DFT-PBEsol gives Zn7SSe6 (Imm2) (+2.4% uniaxial strain along [100]) a unit-cell edge length a of 4.054 Å, a cell length b of 27.73 Å, a unit-cell parameter c of 5.510 Å, a crystal density of 5.165 g cm⁻³, a mean nearest-neighbour distance of 2.410 Å and a shortest center-to-vertex distance in the S coordination polyhedron of 2.332 Å.

DFT-PBE predicts that Ta₂W₃N₅ (P6̄m2, No. 187) has a unit-cell edge length a of 2.908 Å, a unit-cell parameter c of 14.48 Å, a crystal density of 15.40 g cm⁻³, a mean nearest-neighbour distance of 2.206 Å, a shortest center-to-vertex distance in the Ta coordination polyhedron of 2.219 Å and a longest Ta–X distance (X = first-shell neighbor) of 2.225 Å.

DFT-PBE gives Nb2AsP (Imm2) (-0.5% biaxial strain in the (001) plane) a unit-cell edge length a of 3.367 Å, a cell length b of 3.411 Å, a unit-cell parameter c of 11.65 Å, a crystal density of 7.241 g cm⁻³, a mean nearest-neighbour distance of 2.560 Å and a shortest center-to-vertex distance in the As coordination polyhedron of 2.606 Å.

DFT-PBE gives Hf₂W₂C₃ (R3̄m, No. 166) (+1.5% uniaxial strain along [0001]) a unit-cell edge length a of 3.156 Å, a unit-cell parameter c of 31.40 Å, a crystal density of 13.99 g cm⁻³, a mean nearest-neighbour distance of 2.199 Å, a shortest center-to-vertex distance in the W coordination polyhedron of 2.169 Å and a longest W–X distance (X = first-shell neighbor) of 2.264 Å.

DFT-PBE predicts that ZnS (P3m1, No. 156) has a unit-cell edge length a of 3.850 Å, a unit-cell parameter c of 50.32 Å, a crystal density of 4.007 g cm⁻³, a mean nearest-neighbour distance of 2.358 Å and a min. NN distance for Zn of 2.357 Å. As measured, ZnS (phase not stated) has a density of 4.09 g/cm³ (Irtran 2).

DFT-r2SCAN gives GeSc₂Se₂Te₂ (I4̄m2, No. 119) (-1.6% biaxial strain in the (001) plane) a unit-cell edge length a of 5.581 Å, a unit-cell parameter c of 11.62 Å, a crystal density of 5.282 g cm⁻³, a mean nearest-neighbour distance of 2.777 Å, a shortest center-to-vertex distance in the Te coordination polyhedron of 2.791 Å and a longest Te–X distance (X = first-shell neighbor) of 2.952 Å.

DFT-PBEsol gives TaW₃ (Cmmm, No. 65) a unit-cell edge length a of 3.176 Å, a cell length b of 4.505 Å, a unit-cell parameter c of 8.982 Å, a crystal density of 18.93 g cm⁻³ and a mean nearest-neighbour distance of 2.725 Å.

DFT-PBEsol predicts that MoSi₄C₅ (P3m1, No. 156) (+3% uniaxial strain along [0001]) has a unit-cell edge length a of 3.074 Å, a unit-cell parameter c of 13.48 Å, a crystal density of 4.038 g cm⁻³, a mean nearest-neighbour distance of 1.906 Å, a shortest center-to-vertex distance in the Mo coordination polyhedron of 2.025 Å and a longest Mo–X distance (X = first-shell neighbor) of 2.148 Å.

r2SCAN+rVV10 predicts that Ge2SbInTe5 (P3m1) (P3m1 order with 40% unlike pairs) has a unit-cell edge length a of 4.237 Å, a unit-cell parameter c of 17.00 Å, a crystal density of 6.407 g cm⁻³ and a mean nearest-neighbour distance of 2.921 Å. Experimentally, Ge2SbInTe5 (trigonal, P-3m1) has a density of 6.4356 g/cm³ (X-ray density from lattice parameters).

DFT-PBEsol gives ordered Mg₀.₅Zn₀.₅O (Cm, No. 8) a unit-cell edge length a of 11.71 Å, a cell length b of 3.271 Å, a unit-cell parameter c of 5.614 Å, a crystal density of 4.262 g cm⁻³, a mean nearest-neighbour distance of 1.968 Å and a lattice angle β of the conventional cell of 118.1 °.

PBE+U gives Eu2Ir4AlSi4 (Cmcm) a unit-cell edge length a of 10.91 Å, a cell length b of 6.762 Å and a unit-cell parameter c of 11.22 Å.

DFT-PBE predicts that Au₅Ag₂ (R3̄m, No. 166) has a unit-cell edge length a of 2.918 Å, a unit-cell parameter c of 50.90 Å, a crystal density of 15.93 g cm⁻³, a mean nearest-neighbour distance of 2.918 Å, a shortest center-to-vertex distance in the Au coordination polyhedron of 2.918 Å and a longest Au–X distance (X = first-shell neighbor) of 2.974 Å.

DFT-PBEsol predicts that Ti₃IrSi₄ (Pm, No. 6) (-2% uniaxial strain along [001]) has a unit-cell edge length a of 4.917 Å, a cell length b of 3.795 Å, a unit-cell parameter c of 6.015 Å, a crystal density of 6.632 g cm⁻³, a mean nearest-neighbour distance of 2.481 Å and a shortest center-to-vertex distance in the Si coordination polyhedron of 2.433 Å.

DFT-PBE gives Ni₁₂AsP₂ (Pm, No. 6) a unit-cell edge length a of 4.485 Å, a cell length b of 6.691 Å, a unit-cell parameter c of 5.735 Å and a lattice angle β of the conventional cell of 93.60 °.

DFT-PBE gives Lu₂NiB₂ (P4/mbm, No. 127) a unit-cell edge length a of 6.220 Å and a unit-cell parameter c of 3.655 Å.

DFT-PBE gives Ge6SSe2Te3 (C2) (-0.5% biaxial strain in the (001) plane) a unit-cell edge length a of 7.053 Å, a cell length b of 12.88 Å, a unit-cell parameter c of 7.120 Å, a crystal density of 5.523 g cm⁻³, a mean nearest-neighbour distance of 2.669 Å and a shortest center-to-vertex distance in the Ge coordination polyhedron of 2.476 Å.